| formula | functional | remark | segregation energy from its most stable site in bulk Cu (negative if bound) [eV] |
|---|---|---|---|
| silver diffusion along the Σ5 (310)[001] symmetric tilt grain boundary in fcc copper | DFT-PBEsol | the same calculation in r2SCAN missed its lab check | -0.77 |